First-principles data

MgHfNiZn (F4̄3m)
functional: r²SCAN
N(EF) with SOC: 0.53 per eV per atom
atomisation energy per atom including spin-orbit effects: 3.69 eV per atom

YAuIn (P63/mmc)
functional: r²SCAN
Y 4d partial density of states at the Fermi level per eV per Y atom: 0.67
Au 5d partial density of states at the Fermi level per eV per Au atom: 0.088
In 5s partial density of states at the Fermi level per eV per In atom: 0.057
In 5p partial density of states at the Fermi level per eV per In atom: 0.38